First-principles data

Q: What does SCAN give for the KP(1 0 0) surface (P2_12_12_1) (15.0 Å film)?
A: The EA is 2.44 eV.

Task: estimate the BEEF-vdW result for the (100) surface of NaAcPb2S4 (I4/mmm) (5.9 Å film).
Answer: EA 2.48 eV